r2SCAN predicts that the (10-11) surface of hexagonal ScRuP (P-62m) has a surface energy σ of 2.04 J/m².
r2SCAN+U, scaled to measurement predicts that orthorhombic Mg2GaPN4 (Pmn21) has a Mn²⁺ emission energy (r2SCAN+U) of 1.89 eV.
r2SCAN gives the (01-18) surface of rhombohedral CdAlBiTe (R3m) a surface energy σ of 0.37 J/m².
HSE06 predicts that Zn3Ta2O8 (C2/c) has a magnetization M of 0.00 μB per atom.